- Mo (Im-3m), cleavage through a sheet of La on Mo sites in the (100) plane, 2.52 La per nm² or 1 per 4 primitive cells of the plane, neutral cell, cut between atomic planes 1.58 Å apart: PBEsol on rescaled r²SCAN geometries (remark: not checked against measurements; may be of another magnetic state) relaxed cleavage energy (sum over both faces) 5.06 J m⁻²
- Si3≡C• dangling bond near the SiO$_2$/4H-SiC polar-face interfaces, model 3, 0.8 Å into the 4H-SiC from interface 2, the C face, (000-1), of 4H-SiC against SiO2, total charge +1, reaction: C-H + H in a bond of the channel → bare C + H2: r²SCAN + transition-state theory with a kT/h prefactor (remark: one path at one site in one model; the bonds that change differ from those named; more than one step, with one saddle converged; a lower spin state wasn't relaxed; the same calculation in HSE06 missed its lab check) log10 k$_f$ (k$_f$ in s⁻¹, ZPE-corrected) at 125 °C -12.0, log10 k$_f$ (k$_f$ in s⁻¹, ZPE-corrected) at 400 °C -1.6
- H-passivated Si(110), reaction H* + H* → H2(g) (recombinative desorption) at two top atoms that face each other across a trough (Si-H and Si-H), 1.25 nm² simulation cell: HSE06-D3(BJ)//r²SCAN+rVV10 (remark: not checked against measurements) reaction energy with products at infinite separation 2.32 eV, reaction energy ΔE before by-product desorption, products adsorbed 2.27 eV, desorption energy of the gaseous product 0.05 eV
- clean AlSb(110), reaction In(CH3)3(g) → In(CH3)2* + CH3* (dissociative adsorption; In(CH3)2 goes to the Sb atom and CH3 to the Al atom) at two bonded surface atoms (bare Al and bare Sb), 1.61 nm² cell: ωB97M-V//r²SCAN+rVV10 (remark: not checked against measurements) reaction energy relative to the separated reactants -2.11 eV
- gaseous PCl2(hmds), name: (bis(trimethylsilyl)amino)dichlorophosphine: ωB97M-V//ωB97X-D3(BJ) ΔE for cation relaxation from the neutral equilibrium structure -0.89 eV
- an O vacancy with added F near the interface of amorphous La2O3 on amorphous SiO2, 0.5 Å into the amorphous La2O3 from interface 1: DFT (r2SCAN) (remark: one site in one model; a nearby site is lower; a lower state of another sort isn't counted; a lower structure may be missing; not checked against measurements) energy gain on capture of a free F atom (positive if bound), Fermi level at the a-La$_2$O$_3$ valence band maximum 6.47 eV
- hydroxylated hexagonal La2O3(0001), with 10.0 OH per nm², C atom (in C2H5Zn; bonded to 3 H and C) of the adsorbed product of the step O-H* + ZnEt2 → O-ZnEt* + C2H6, coverage 0.83 per nm²: PBEsol ΔSCF on r²SCAN+rVV10 geometries (remark: not checked against measurements; one of several forms of this termination; the surface is metastable, as it has a lower form; the product may have lower forms; a little less sure, as it converged slowly) ΔE$_B$(C 1s) versus C bonded to 3 H and C in ZnEt2 vapour -1.73 eV
- O at the Σ5 (001) twist grain boundary in fcc Rh, interstitial, 2.77 solute atoms per nm²: LAK + Landauer transport (remark: the same calculation in r2SCAN missed its lab check on pure metals' clean boundaries; may not be converged) Δγ$_{GB}$ (specific resistance change from the clean GB) 0.016 fΩ m², specific resistance 0.391 fΩ m², mean probability of electron backscattering at the interface 48.4 %, Landauer conductance divided by cross-sectional area 1.238 ×10¹⁵ S/m²